First-principles data

Calculations on triclinic C₁₂H₂₄N₆O₆S₄ in P-1 with HSE06 yield a calculated band gap of 4.40 eV.